First-principles data

| formula | symmetry | theory | remark | surface energy σ [J/m2] |
|---|---|---|---|---|
| (11-4) Sn$_4$Al$_7$Mg$_4$Na$_{15}$O$_{30}$ surface | No. 5 | r2SCAN | may be polar | 1.37 |